Calculations on a Si vacancy defect near the (111) Si/SiO2 interface (0.7 Å into Si from interface 2, site bonded to 1 O and 3 Si) with DFT (r2SCAN) (remark: one site in one model; one charge is only metastable; the same calculation in HSE06 missed its lab check) yield a (-1/-2) charge transition level above the Si VBM of 1.11 eV.